Computed values

* (2×1) phase of H-covered Si(001), band of the bend of SiH bonded to two Si and Sn (the higher in wavenumber of 2 such; one mode per cell) at the reacting site after the step H* + H* → H2(g) (at neighbouring atoms of two dimers in one row (Si-H and Sn-H)), 2.4 nm² cell: DFT (PBEsol) (remark: not checked against measurements; the product may have lower forms; rough, from few k-points) infrared band strength per cell, summed over the two in-plane axes 380 km/mol
* α-cristobalite SiO₂(101) with a single-silanol density of 4.9 nm⁻², band of the O-H stretch of OH bonded to Ga (one mode per cell) at the reacting site after the step Ga-O-H* + HfCl4 → Ga-O-HfCl3* + HCl (earlier: GaMe3 binds at O-H and loses Me as CH4, then H2O replaces the grafted group's Me with OH, releasing CH4 (twice)), 1.6 nm² cell: r²SCAN+rVV10 (remark: not checked against measurements; the product may have lower forms) per-cell infrared absorption intensity for light polarized normal to the surface 24 km/mol